First-principles data

Crystal & Space group & System & Functional & Remark & Result \\
\hline
rhombohedral Zn$_{2}$SSe & R3m, rhombohedral & [0001] axis strained uniaxially by +1.6% & DFT-PBEsol & without LO-TO splitting & maximum zone-center phonon frequency (no LO-TO splitting) 293 1/cm \\
YPd3N2I2 & Cc & -4.5% biaxial strain in the (001) plane & DFT-PBE & - & longest Y–neighbour distance in the first coordination sphere 2.304 Å; (001) out-of-plane strain 3.242 % \\